HSE06 hybrid DFT run on periclase (MgO), substitutional arsenic impurity at the magnesium site (As_Mg), 1-in-27 replacement (remark: doubtful: it includes the strain energy of another functional's geometry) finished: substitution energy = 9.00 eV
DFT-LDA run on monoclinic Cd2Hg2SeTeS2 (space group Cm) (remark: doubtful: it includes the strain energy of another functional's geometry) finished: energy relative to the composition-weighted average of Cd2Hg2SeTe3 and Cd2Hg2SeS3 in their P3m1 forms = 11.75 meV atom⁻¹
r2SCAN meta-GGA run on trigonal Pd2Ga2Al (space group P-3m1) finished: V/N = 16.0 Å^3/atom
PBEsol+DMFT run on Mo2GaC (space group R3m), Mn substituting for Mo (site 1 of 2), 7.14% Mn finished: long-time d-shell moment in the paramagnet (maximum over sites) = 2.291 μ_B, max. d-shell μ_inst = 2.789 μ_B
MVS run on monoclinic K2PbSSe (space group P2_1/m), (010) surface plane, 10.8 Å slab finished: conduction band minimum below the vacuum level = 2.16 eV
r2SCAN+D3(BJ) run on orthorhombic BaO2 (space group Cmce), substitutional fluorine impurity at the oxygen site (F_O) (site 1 of 2), 1-in-16 replacement finished: total magnetic moment per cell = 1 μ_B, largest atomic spin magnetic moment = 0.264 μ_B
HSE06 hybrid DFT run on cubic V2MoIr (space group Fm-3m) finished: density of electronic states g(E) within roughly 0.4 eV on either side of the Fermi level = 0.830 states/eV per atom
HSE06 hybrid DFT run on Be3Zn3SeTe5 (space group P3m1), Mg substituting for Be (site 1 of 3), 1 in 9 finished: calculated largest spacing between adjacent energy levels near the Fermi level = 1.968 eV, calculated ε(lowest unoccupied) − ε(highest occupied) = 1.968 eV
HSE06 hybrid DFT run on tetragonal PtAgCuAl9 (space group P4mm), substitutional zinc impurity at the aluminum site (Zn_Al) (site 9 of 9), 1-in-36 replacement finished: substitution energy = 0.04 eV
DFT (PBEsol) run on tetragonal Cu3SbTe4 (space group I-42m), (100) surface plane, 12.1 Å slab finished: E_surf = 0.50 J m-2
HSE12s run on tetragonal Ta3Nb4 (space group I4/mmm), (110) surface plane, 11.6 Å slab (remark: doubtful) finished: density of electronic states g(E) within roughly 0.2 eV on either side of the Fermi level = 1.214 states/eV per atom
r2SCAN meta-GGA run on OsTlCl6 (space group R-3m), neutral Cl-on-Os antisite, 32-atom cell finished: average outward breathing displacement of the defect's nearest neighbours = 0.029 Å, maximum change in position of a host atom = 0.077 Å
HSEsol run on trigonal FeCo3Pd2 (space group P3m1) finished: density of electronic states g(E) within roughly 0.2 eV on either side of the Fermi level = 0.428 states/eV per atom, spin polarization ratio near the Fermi energy = -47.10 %, largest atomic spin magnetic moment = 3.338 μ_B
HSE06 hybrid DFT run on orthorhombic HgZnS2 (space group Pna2_1), (010) surface plane, 15.9 Å slab finished: conduction band minimum below the vacuum level = 4.28 eV
DFT (PBEsol) run on Pd2AuSn4 (space group C2/m), (110) surface, 7.5 Å film finished: E_surf = 0.75 J m-2
DFT (PBEsol) run on Nb2WS4Se2, ultrathin sheet (remark: doubtful) finished: E_vac − E_F = 5.93 eV